Simulation summary

formula & space group & method & remark & ΔE_f [eV atom⁻¹] & measured \\
\hline
OsOBr2 & Immm & r2SCAN+D3(BJ) & - & -0.72 & - \\
YScNb2O8 & I-4 & MACE-MPA-0 (machine-learned potential) & - & -3.18 & - \\
InCuTe2 & R3m & LAK & doubtful: it includes the strain energy of another functional's geometry & -0.36 & InCuTe2 (I-42d): formation enthalpy = -107.1 kJ/mol \\
Hf2SiGe & Pmn2_1 & HSE06 hybrid DFT & - & -0.79 & - \\
HgCd7S8 & P3m1 & DFT (PBEsol) & - & -0.59 & - \\
GaAuLaCa & F-43m & DFT-LDA & - & -0.66 & - \\
KZn2AlO4 & I-42m & HSE06 hybrid DFT & - & -1.99 & - \\
GaZn2Eu2Ca & I4mm & PET-OMat-S (machine-learned potential) & - & -0.35 & - \\
In3Al3Mg2 & C222 & HSE06 hybrid DFT & - & 0.04 & - \\
Ca4YScTe6 & C2/m & r2SCAN+SOC & - & -1.71 & - \\
SnCaS2 & P4/mmm & PET-MAD-S 1.6 (machine-learned potential) & - & -1.44 & - \\
Si3P4 & Fd-3m & MS1 & - & 0.03 & - \\
Al2CuNiPt2 & R3m & rMS-RPBEl & - & -0.39 & - \\
Nb2WTa2C5 & P3m1 & optB88-vdW & doubtful: it includes the strain energy of another functional's geometry & -0.26 & - \\
NiPdBr6 & R-3 & r2SCAN meta-GGA & not the ground state & -0.49 & - \\
Hg4CdSe5 & I-4 & r2SCAN meta-GGA & - & -0.35 & - \\